formula; space group; system; functional; remark; result
the reaction Al(N(CH3)2)3* → Al(N(CH3)2)2* + N(CH3)2* on Al/Cu-terminated θ-CuAl2(101); -; -; rev-vdW-DF2; -; "Al-N bond length in the transition state (breaking bond) 3.08 angstrom; imaginary frequency of the transition state (magnitude, rigid slab) 112 cm-1; Bader charge on the adsorbate in the transition state (net) -0.41 e; E_ZPE(TS) − E_ZPE(IS) -0.03 eV"
the reaction SiI2OCH(CH3)2* → SiIOCH(CH3)2* + I* on Si/Ti-terminated C54-TiSi2(131) (axes a < b < c); -; -; harmonic transition-state theory on r²SCAN+rVV10//rev-vdW-DF2; the same calculation in rev-vdW-DF2 missed its lab check on barriers; "lg(k_fwd/s⁻¹) at 200 °C 12.2; lg(k_fwd/s⁻¹) at 300 °C 12.2; lg(k_fwd/s⁻¹) at 400 °C 12.2; log10 of the site-normalized backward rate constant in s⁻¹ at unit coverages, 300 °C 0.5"
In-Zn-O in the amorphous phase (In:Zn at. ratio 2:1); -; In atom (bonded to 6 O at 2.09 to 2.55 Å), pristine structure from quench run 7; LAK on r²SCAN geometries; "such values missed their lab check, which had only other elements; a learned potential made the glass; the sign means little, as η is near 1"; nuclear quadrupole interaction constant C_Q(¹¹⁵In) -161 MHz
Al₇BN₈; Cm, No. 8; Ba(Al) center, alloy with ordered site occupancy, 4b crystallographic site with 4 adjacent nitrogen atoms, 1.90 Å away on average; r2SCAN; the spin is unsure; "N_unpaired (q = +2) 1; local magnetic moment on the Ba atom in charge state +2, within its PAW sphere 0.01 Bohr magnetons"